First-principles data

Compound  Space group  lab value  Method  Result
C8H12CuN6O6  P-1  -  hybrid DFT (HSE06)  maximum absolute local magnetic moment on Cu (atomic-sphere integration) 0.71 μ_B
rhombohedral Cu$_3$NiTi$_8$S$_{16}$  R3m  -  hybrid DFT (HSE06)  maximum absolute local magnetic moment on Ni (atomic-sphere integration) 0.91 μ_B; maximum absolute local magnetic moment on Ti (atomic-sphere integration) 0.55 μ_B
monoclinic Ra$_2$NbF$_8$  Cm  -  hybrid DFT (HSE06)  maximum absolute local magnetic moment on Nb (atomic-sphere integration) 0.50 μ_B
trigonal K$_3$Ca$_2$VF$_9$  P$\bar{3}$m1  -  hybrid DFT (HSE06)  maximum absolute local magnetic moment on V (atomic-sphere integration) 2.27 μ_B
monoclinic Pd$_2$RhO$_4$  C2/m  -  hybrid DFT (HSE06)  maximum absolute local magnetic moment on Rh (atomic-sphere integration) 0.38 μ_B; maximum absolute local magnetic moment on O (atomic-sphere integration) 0.23 μ_B
cubic MoF$_3$  Pm$\bar{3}$m  MoF3 (distorted ReO3 type, R-3c): ordered moment = 3 μB (for Mo)  hybrid DFT (HSE06)  maximum absolute local magnetic moment on Mo (atomic-sphere integration) 1.73 μ_B
Ca2RuSbO6  #14  -  hybrid DFT (HSE06)  maximum absolute local magnetic moment on Ru (atomic-sphere integration) 0.65 μ_B
monoclinic CuMg$_3$Cl$_8$  C2/m  -  hybrid DFT (HSE06)  maximum absolute local magnetic moment on Cu (atomic-sphere integration) 0.68 μ_B
tetragonal RaMn$_2$Am$_2$O$_7$  I4/mmm  -  hybrid DFT (HSE06)  maximum absolute local magnetic moment on Am (atomic-sphere integration) 5.37 μ_B; maximum absolute local magnetic moment on Mn (atomic-sphere integration) 3.51 μ_B
monoclinic Cs$_3$HgF$_6$  P2$_1$/c  -  hybrid DFT (HSE06)  maximum absolute local magnetic moment on Hg (atomic-sphere integration) 0.36 μ_B; maximum absolute local magnetic moment on F (atomic-sphere integration) 0.17 μ_B
LiLa2PdO6  P21/c  -  hybrid DFT (HSE06)  maximum absolute local magnetic moment on Pd (atomic-sphere integration) 0.32 μ_B; maximum absolute local magnetic moment on O (atomic-sphere integration) 0.12 μ_B
Sr3CaIr2O9  P21/c  -  hybrid DFT (HSE06)  maximum absolute local magnetic moment on Ir (atomic-sphere integration) 0.89 μ_B; maximum absolute local magnetic moment on O (atomic-sphere integration) 0.19 μ_B
orthorhombic Cs$_3$Ag$_2$O$_4$  Cmcm  -  hybrid DFT (HSE06)  maximum absolute local magnetic moment on Ag (atomic-sphere integration) 0.41 μ_B; maximum absolute local magnetic moment on O (atomic-sphere integration) 0.18 μ_B
rhombohedral BaMnF$_6$  R$\bar{3}$  -  hybrid DFT (HSE06)  maximum absolute local magnetic moment on Mn (atomic-sphere integration) 2.53 μ_B
tetragonal AcCdCr$_2$O$_8$  I$\bar{4}$m2  -  hybrid DFT (HSE06)  maximum absolute local magnetic moment on Cr (atomic-sphere integration) 0.78 μ_B
glaserite-type Rb$_3$NaRu$_2$O$_8$  -  -  hybrid DFT (HSE06)  maximum absolute local magnetic moment on Ru (atomic-sphere integration) 0.81 μ_B; maximum absolute local magnetic moment on O (atomic-sphere integration) 0.18 μ_B